First-principles data

* AlZn<sub>2</sub>Y<sub>4</sub> (space group No. 166): MACE-MPA-0 (machine-learned potential) bulk modulus 51 GPa
* RuGe<sub>2</sub> (space group No. 140): DFT (PBEsol) elastic constant C33 304.2 GPa, elastic constant C44 79.79 GPa, highest zone-centre vibration of the computed cell 289.9 cm⁻¹, Poisson's ratio (Hill average) 0.294, longitudinal speed of sound in a polycrystal 5.619 km/s, transverse speed of sound in a polycrystal 3.034 km/s
* GaIn<sub>5</sub>As<sub>2</sub>Sb<sub>4</sub> (space group No. 6), uniaxially strained by +1% along [010], zero transverse strain: DFT (PBEsol) (remark: doubtful) density of states within about 0.4 eV of the Fermi level 0.475 states/eV per atom
* Pt<sub>5</sub>W (space group No. 123): PET-OMat-S (machine-learned potential) volume 15.6 Å³/atom
* SnNbHf<sub>2</sub>S<sub>8</sub> (space group No. 10): rVV10 lowest optical phonon at the zone centre (negative if imaginary) 37.20 cm⁻¹
* AgCuN<sub>2</sub>C<sub>2</sub>O<sub>2</sub> (space group No. 2), P-1 ordered phase, 100% dissimilar pairs: rev-vdW-DF2 mean electron mass 1.50 m_e
* Ni<sub>2</sub>Fe<sub>2</sub>Mn<sub>3</sub> (space group No. 44), 10 GPa: MEAM (force field) volume 11.2 Å³/atom
* AgMnSc<sub>2</sub>C (space group No. 123): PBEsol+SOC (remark: not the ground state) calculated band gap 0.00 eV
* Sc<sub>2</sub>TeS (space group No. 160), (10-10) biaxial strain, ε = +1%: r2SCAN meta-GGA strain normal to the (10-10) plane -0.657 %
* Co<sub>5</sub>Ti<sub>3</sub> (space group No. 65), under uniaxial strain of +0.5% in the [001] direction: DFT (PBEsol) volume 11.8 Å³/atom
* BaSb (space group No. 225): PBEsol+D3(BJ) (remark: doubtful: it includes the strain energy of another functional's geometry) energy relative to the P-62m structure 314.2 meV/atom
* Ba2IrZnS6 (space group Fm-3m): WC volume 21.6 Å³/atom